Computed values

a free-standing (112) film of 8 cation layers cut from tetragonal (P42/nmc) HfO2, indexed on a 3.6 × 3.6 × 5.2 Å cell, with 3 H2O taken up on each face per 36 Å² cell by r2SCAN on r2SCAN+rVV10 geometries (remark: the same calculation in r2SCAN+rVV10 missed its lab check; the bare film is only metastable; it may have no barrier to the lower form; only metastable) -> energy change from the bare film (per H2O taken up, negative if favorable) -1.567 eV
a free-standing (011) film of 8 cation layers cut from polar orthorhombic (Pca21) ZrO2, polar axis c, with 2 H2O taken up on each face per 38 Å² cell by PBEsol on r2SCAN+rVV10 geometries (remark: the same calculation in r2SCAN+rVV10 missed its lab check; includes the effect of the field from its faces' net charge; the bare film is only metastable; it may have no barrier to the lower form; only metastable) -> energy change from the bare film (per H2O taken up, negative if favorable) -1.523 eV
isolated slab with 6 metal-atom layers built from bulk P42/nmc Hf0.5Zr0.5O2 in the (110) orientation, orientation referred to a 3.6 Å × 3.6 Å × 5.2 Å cell, cation planes alternately Hf and Zr, peroxide formed by adding 1 O per 26 Å² to each face by HSE06 on r2SCAN+rVV10 geometries (remark: not checked against measurements; the bare film is only metastable; it may have no barrier to the lower form; only metastable) -> energy change from the bare film (per O added as a peroxide, taking up O2, negative if favorable) 0.020 eV, change in ionisation energy from the bare film (from the bulk band edge, mean of both faces) -0.20 eV